Simulation summary

Compound, Symmetry, System, Theory, Remark, Specific surface energy [J/m²]
Mn₃CoSi, P2₁3, "(001) surface, 6.0 Å film", PBEsol, "doubtful: the cells may be in different spin or electronic states, so their differences needn't come from the stated change", 3.07
Ta2WMoC4, P3m1, "(11-20) surface, 5.9 Å film", MACE-MPA-0 (machine-learned potential), -, 2.71
MgZr2Mo, P4/mmm, "(110) surface, 9.6 Å film", LDA, doubtful: it includes the strain energy of another functional's geometry, 1.80
Hf₂TaMoSi₂, Pmn2₁, "(100) surface, 7.0 Å film", LDA, doubtful: it includes the strain energy of another functional's geometry, 3.00